First-principles data

Calculations on Mn2VO5 (C2/c) with r2SCAN+U yield a lead of parallel spins over the best other order of -12 meV per magnetic atom.
With r2SCAN, we obtain for MnPdPt (Pmmm, no. 47) a lead of parallel spins over the best other order of -135 meV per magnetic atom.
With r2SCAN+U, we obtain for Ho2CrO5 (Pnma) (remark: 4f moments left out) a lead of parallel spins over the best other order of -1 meV per magnetic atom.
With r2SCAN, we obtain for Mn2Ni2SiSb (I-42d) a lead of parallel spins over the best other order of 180 meV per magnetic atom.
Calculations on Co3MnO4 (Pmn21, no. 31) with r2SCAN+U (remark: the magnetic order is undecided) yield a lead of parallel spins over the best other order of -124 meV per magnetic atom.
With r2SCAN, we obtain for Bi3RhZrIr3O14 (R-3m, no. 166) (remark: the magnetic order is undecided) a lead of parallel spins over the best other order of 2 meV per magnetic atom.
With r2SCAN, we obtain for Fe3Sn7 (Im-3m) a lead of parallel spins over the best other order of -25.4 meV per magnetic atom.
With r2SCAN, we obtain for Ba3Nb2Mo2O12 (Fdd2, no. 43) a lead of parallel spins over the best other order of -49 meV per magnetic atom.
With r2SCAN+U+rVV10, we obtain for CrMoF7 (P-1, no. 2) (remark: the magnetic order is undecided) a lead of parallel spins over the best other order of -4.8 meV per magnetic atom.
Calculations on Mn3Si (Pm-3m, no. 221) with r2SCAN yield a lead of parallel spins over the best other order of -119 meV per magnetic atom.
Calculations on FeTe (P63/mmc, no. 194) with r2SCAN yield a lead of parallel spins over the best other order of -75.3 meV per magnetic atom.
Calculations on Ti3Mn3N (Fd-3m) with r2SCAN yield a lead of parallel spins over the best other order of -41 meV per magnetic atom.
Calculations on CuZnCoFeS4 (I-4) with r2SCAN+rVV10 yield a lead of parallel spins over the best other order of -280 meV per magnetic atom.
Calculations on Ga3VO6 (P-1, no. 2) with r2SCAN+U yield a lead of parallel spins over the best other order of -15 meV per magnetic atom.
With r2SCAN, we obtain for Pb2ScOsO6 (C2/m, no. 12) a lead of parallel spins over the best other order of -88 meV per magnetic atom.
With r2SCAN, we obtain for Ga2IrO6 (P312, no. 149) a lead of parallel spins over the best other order of -126 meV per magnetic atom.
With r2SCAN, we obtain for TlCuFe2Se2S2 (I-4m2, no. 119) a lead of parallel spins over the best other order of -418 meV per magnetic atom.
With r2SCAN+U, we obtain for FeRu(BO3)2 (R-3) a lead of parallel spins over the best other order of 3 meV per magnetic atom.
Calculations on Mg11Ni2Mn7Ge10O40 (R-3m, no. 166) with r2SCAN+U yield a lead of parallel spins over the best other order of -34.3 meV per magnetic atom.
With r2SCAN+U, we obtain for Mn5SiO12 (Cmmm, no. 65) a lead of parallel spins over the best other order of -29 meV per magnetic atom.
With r2SCAN+U, we obtain for Sm2CuO4 (Cmce, no. 64) (remark: 4f moments left out) a lead of parallel spins over the best other order of -164 meV per magnetic atom.
Calculations on Fe3Si4O12 (P-1, no. 2) with r2SCAN+U+rVV10 yield a lead of parallel spins over the best other order of -40.7 meV per magnetic atom.
Calculations on Li4Ba2Fe2Al2As5P (Pmm2, no. 25) with r2SCAN yield a lead of parallel spins over the best other order of -352.6 meV per magnetic atom.
With r2SCAN, we obtain for Fe2Ni3Si3 (Cmcm, no. 63) a lead of parallel spins over the best other order of -55 meV per magnetic atom.